Calculated properties

DFT-PBEsol gives tetragonal TiTlAu2AgS4 (space group P-42m) a bulk modulus of 51 GPa.
PET-MAD-S 1.6 (machine-learned potential) gives orthorhombic CdRh2Pt (space group Cmmm) a bulk modulus of 199 GPa.
hybrid DFT (HSE06) predicts that La2AsSe (space group P4/mmm) has a bulk modulus of 74 GPa.
PET-OMat-S (machine-learned potential) gives monoclinic Al3ZnSr2 (space group Cm) a bulk modulus of 39 GPa.
PET-OMAD-S (machine-learned potential) gives GaTaO4 (space group C2/m) a bulk modulus of 183 GPa.
PET-MAD-S 1.6+D3(BJ) (machine-learned potential) predicts that monoclinic AlTlSSe (space group Pm) has a bulk modulus of 32 GPa.
DFT-PBEsol gives orthorhombic AgRu2W (space group Ama2) a bulk modulus of 277 GPa.
SevenNet-0+D3(BJ) (machine-learned potential) gives monoclinic ThCs2Cl4Br2 (space group C2/m) a bulk modulus of 13 GPa.
PET-OMat-S (machine-learned potential) gives cubic PdMo3 (space group Pm-3n) a bulk modulus of 232 GPa.
When ZrPbO3 (Pbam) is measured, the bulk modulus is 102 GPa. DFT-PBEsol gives orthorhombic ZrPbO3 (space group Imma) a bulk modulus of 163 GPa.
rVV10 gives monoclinic ordered InBr2I0.5Cl0.5 (space group Cm) a bulk modulus of 17 GPa.
DFT-PBEsol gives orthorhombic PtCs2S2 (space group Immm) a bulk modulus of 37 GPa.
DFT (LDA) predicts that monoclinic ordered Sn0.5Ge0.5S0.5Te0.25Se0.25 (space group Pm) has a bulk modulus of 36 GPa.
hybrid DFT (HSE06) gives tetragonal TlNb2 (space group I4/mmm) a bulk modulus of 145 GPa.
hybrid DFT (HSE06) gives rhombohedral Rh2BaSi (space group R-3m) a bulk modulus of 77 GPa.
PET-OMat-S (machine-learned potential) predicts that orthorhombic NiPtMoTa (space group Pmmm) has a bulk modulus of 230 GPa.